Simulation summary

formula & space group & system & functional & remark & result \\
\hline
Au2Ag & I4/mmm & on the lattice of Au2In & DFT-r2SCAN & - & electronic density of states near the Fermi level (within about 0.2 eV) 0.258 states/eV per atom; average Fermi velocity 12.49 10⁵ m/s; directionally averaged bare plasma frequency 7.698 eV; intraband plasma energy for polarisation parallel to the basal plane 7.524 eV; unscreened plasma frequency along c 8.033 eV; orientation-averaged ρλ product 10.90 10⁻¹⁶ Ω m² \\
In2GaNSb2 & P3m1 & +3% biaxial strain in the (11-20) plane & r2SCAN+SOC & - & electronic density of states near the Fermi level (within about 0.2 eV) 0.182 states/eV per atom; elastic strain energy 13.29 meV per atom; average in-plane stress (σ$_{xx}$ + σ$_{yy}$)/2 (tensile > 0) 2.489 GPa \\
HfNiPdPt & No. 47 & - & LDA (VWN) & - & electronic density of states near the Fermi level (within about 0.2 eV) 0.268 states/eV per atom; average Fermi velocity 2.647 10⁵ m/s \\
B$_4$VZr$_2$ & No. 71 & on the lattice of Ta2VB4 & DFT-r2SCAN & - & electronic density of states near the Fermi level (within about 0.2 eV) 0.354 states/eV per atom \\
NiRuSc$_2$ & No. 123 & - & vdW-DF3-opt2 & - & electronic density of states near the Fermi level (within about 0.2 eV) 0.425 states/eV per atom \\
AuV & No. 65 & - & DFT-r2SCAN & - & electronic density of states near the Fermi level (within about 0.2 eV) 1.054 states/eV per atom; average Fermi velocity 2.673 10⁵ m/s; directionally averaged bare plasma frequency 4.390 eV; orientation-averaged ρλ product 9.053 10⁻¹⁶ Ω m² \\
CaScZn$_4$ & No. 47 & - & SOGGA11 & - & electronic density of states near the Fermi level (within about 0.2 eV) 0.620 states/eV per atom \\
Cu3Al2 & I4/mmm & on the lattice of Pd3Al2 & DFT (LDA) & - & electronic density of states near the Fermi level (within about 0.2 eV) 0.230 states/eV per atom \\
MoSi2-type Zr2Pd & I4/mmm & - & DFT-HSE06 & - & electronic density of states near the Fermi level (within about 0.2 eV) 0.526 states/eV per atom; average Fermi velocity 5.610 10⁵ m/s \\
PPdY & No. 194 & - & DFT-r2SCAN & doubtful & electronic density of states near the Fermi level (within about 0.2 eV) 0.332 states/eV per atom \\
C$_3$W$_4$ & No. 65 & on the lattice of V4C3 & vdW-DF-cx & - & electronic density of states near the Fermi level (within about 0.2 eV) 0.335 states/eV per atom \\
AsBi$_3$Nb$_3$Ta & No. 25 & +2.4% uniaxial strain along [010], other dimensions held & r2SCAN+SOC & - & electronic density of states near the Fermi level (within about 0.2 eV) 0.282 states/eV per atom \\